According to DFT-HSE06, tetragonal BaEuTi$_2$O$_5$ (No. 107) (remark: doubtful: it includes the strain energy of another functional's geometry) has an energy relative to the composition-weighted average of Ba$_2$Ti$_2$O$_5$ and Eu$_2$Ti$_2$O$_5$ in their P4/mmm forms of 12.20 meV/atom.